{"compound": "Rh (rhodium)", "space_group": "#225", "system": "Mo solute atom at the (111) surface, substitutional Mo in the topmost Rh layer at the base of a close-packed step (type B, triangular microfacet), Mo–Mo spacing 8.0 Å along the step, unreconstructed vicinal (332) with 12.3 Å terraces", "method": "LDA on rescaled PBEsol geometries", "Mo site moment, m(Mo) [μ_B]": 0.0}